At the r2SCAN-D4/SMD//B3LYP-D4 with 12 explicit outer waters level, the deprotonation of [PtCl3(OH)(H2O)2] to [PtCl3(OH)2(H2O)]⁻ and H⁺ in aqueous solution (remark: the same calculation in ωB97M-V/SMD missed its lab check; the method's mean absolute error on like measurements is 2.6 log units; a species may have a lower form) shows a pKa at 25 °C of 2.2.
At the LC-ωPBE-D3(BJ)/SMD//B3LYP-D4 with no outer waters and a literature proton hydration energy level, the aqueous equilibrium [RuF(OH)3(H2O)2] ⇌ [RuF(OH)4(H2O)]⁻ + H⁺ (remark: the same calculation in ωB97M-V/SMD missed its lab check; the method's mean absolute error on like measurements is 4.1 log units) shows a pKa at 25 °C of 8.2.
At the ωB97M-V/SMD//B3LYP-D4 with 12 explicit outer waters plus a DLPNO-CCSD(T) correction found without them level, the reaction [Pb(C3H4N2)(H2O)3]²⁺ ⇌ [Pb(C3H4N2)(OH)(H2O)2]⁺ + H⁺ in aqueous solution (ligand, in any protonation state: imidazole) (remark: the same calculation in ωB97M-V/SMD missed its lab check; the method's mean absolute error on like measurements is 1.9 log units) shows a pKa at 25 °C of 7.5.
According to PBE0-D3(BJ)/SMD//B3LYP-D4 with no outer waters and a literature proton hydration energy, the acid dissociation [VO2(C3H4O4)(H2O)3]⁺(aq) ⇌ [VO(C3H2O4)(OH)(H2O)2](aq) + H2O + H⁺(aq) (ligand, in any protonation state: malonate) (remark: the same calculation in ωB97M-V/SMD missed its lab check; the method's mean absolute error on like measurements is 4.1 log units) has a pKa at 25 °C of -5.4.
At the ωB97M-V/C-PCM//B3LYP-D4 with no outer waters and a literature proton hydration energy level, the reaction [CeCl(H2O)7]²⁺ ⇌ [CeCl(OH)(H2O)6]⁺ + H⁺ in aqueous solution (remark: the same calculation in ωB97M-V/SMD missed its lab check) shows a pKa at 25 °C of 2.7.
According to LC-ωPBE-D3(BJ)/SMD//B3LYP-D4 with no outer waters and a literature proton hydration energy, the dissociation of [SiO(OH)3]⁻ into [SiO2(OH)2]²⁻ and H⁺ in water (remark: the same calculation in ωB97M-V/SMD missed its lab check; the method's mean absolute error on like measurements is 4.1 log units) has a pKa at 25 °C of 25.0.
At the r2SCAN-D4/SMD//B3LYP-D4 with 12 explicit outer waters level, the aqueous equilibrium [Bi(C3H4N2)(H2O)7]³⁺ ⇌ [Bi(C3H4N2)(OH)(H2O)4]²⁺ + 2 H2O + H⁺ (ligand, in any protonation state: pyrazole) (remark: the same calculation in ωB97M-V/SMD missed its lab check; the method's mean absolute error on like measurements is 2.6 log units) shows a pKa at 25 °C of 1.8.
At the r2SCAN-D4/SMD//B3LYP-D4 with no outer waters and a literature proton hydration energy level, the aqueous equilibrium [Pb(NH3)2(H2O)2]²⁺ ⇌ [Pb(NH3)2(OH)(H2O)]⁺ + H⁺ (remark: the same calculation in ωB97M-V/SMD missed its lab check; the method's mean absolute error on like measurements is 4.0 log units) shows a pKa at 25 °C of 7.7.
At the LC-ωPBE-D3(BJ)/SMD//B3LYP-D4 with no outer waters and a literature proton hydration energy level, the dissociation of [VF5(OH)]⁻ into [VOF5]²⁻ and H⁺ in water (remark: the same calculation in ωB97M-V/SMD missed its lab check; the method's mean absolute error on like measurements is 4.1 log units) shows a pKa at 25 °C of -9.3.
According to r2SCAN-D4/SMD//B3LYP-D4 with no outer waters and a literature proton hydration energy, H⁺ release from [Ba(NH3)(H2O)8]²⁺ yielding [Ba(NH3)(OH)(H2O)6]⁺ + H2O in water (remark: the same calculation in ωB97M-V/SMD missed its lab check; the method's mean absolute error on like measurements is 4.0 log units) has a pKa at 25 °C of 14.2.
At the ωB97M-V/C-PCM//B3LYP-D4 with no outer waters and a literature proton hydration energy level, the aqueous equilibrium [AlCl2(H2O)4]⁺ ⇌ [AlCl2(OH)(H2O)3] + H⁺ (remark: the same calculation in ωB97M-V/SMD missed its lab check; a structure keeps a stray imaginary mode) shows a pKa at 25 °C of -1.1.
At the ωB97M-V/SMD//B3LYP-D4 with no outer waters and a literature proton hydration energy level, the aqueous equilibrium [VO(H3SiO4)(OH)(H2O)3]⁺ ⇌ [VO(H3SiO4)(OH)2] + 2 H2O + H⁺ (ligand, in any protonation state: silicate) (remark: this method missed its lab check; the method's mean absolute error on like measurements is 4.1 log units) shows a pKa at 25 °C of -10.5 and a standard Gibbs energy of reaction at 25 °C of -59.7 kJ/mol.
At the LC-ωPBE-D3(BJ)/SMD//B3LYP-D4 with no outer waters and a literature proton hydration energy level, the reaction [In(C2H6O7P2)(H2O)4]⁺(aq) ⇌ [In(C2H6O7P2)(OH)(H2O)3](aq) + H⁺(aq) (ligand, in any protonation state: 1-hydroxyethane-1,1-diphosphonate) (remark: the same calculation in ωB97M-V/SMD missed its lab check; the method's mean absolute error on like measurements is 4.1 log units) shows a pKa at 25 °C of 3.7.
According to PBE0-D3(BJ)/SMD//B3LYP-D4 with no outer waters and a literature proton hydration energy, the aqueous acid–base equilibrium C3H11N2⁺ ⇌ H⁺ + C3H10N2 (ligand, in any protonation state: 1,3-diaminopropane) (remark: the same calculation in ωB97M-V/SMD missed its lab check; the method's mean absolute error on like measurements is 3.8 log units) has a pKa at 25 °C of 12.5.
According to DLPNO-CCSD(T)/CBS//B3LYP-D4 plus ωB97M-V/SMD solvation with no outer waters and a literature proton hydration energy, the aqueous acid–base equilibrium C2H9N2⁺ ⇌ H⁺ + C2H8N2 (ligand, in any protonation state: ethylenediamine) (remark: the same calculation in ωB97M-V/SMD missed its lab check; the method's mean absolute error on like measurements is 3.2 log units) has a pKa at 25 °C of 10.3.
According to ωB97M-V/SMD//B3LYP-D4 with 12 explicit outer waters plus a DLPNO-CCSD(T) correction found without them, the aqueous equilibrium C2H10N2²⁺ ⇌ C2H9N2⁺ + H⁺ (ligand, in any protonation state: ethylenediamine) (remark: the method's mean absolute error on like measurements is 1.0 log units; a structure keeps a stray imaginary mode) has a pKa at 25 °C of 8.3.